Computed values

ZrTiSi4 (space group Amm2), -3.6% biaxial strain in the (100) plane by PBEsol → volume per atom 14.4 Å3/atom